Simulation summary

We ran RPBE on a single adsorbed Cu atom on Cu(100) surface-alloyed with Ge to 25% of the top layer (remark: the same calculation in r2SCAN+rVV10 missed its lab check on metal adatoms; the added element's arrangement is assumed) and found that its adatom adsorption energy, E_ads = E(slab+atom) − E(slab) − E(atom) is -2.324 eV.
We ran r2SCAN+rVV10 on a Rh monomer on Ru(10-10) (remark: this method missed its lab check on metal adatoms; the slab's magnetism may be an artefact) and found that its adatom adsorption energy, E_ads = E(slab+atom) − E(slab) − E(atom) is -5.591 eV.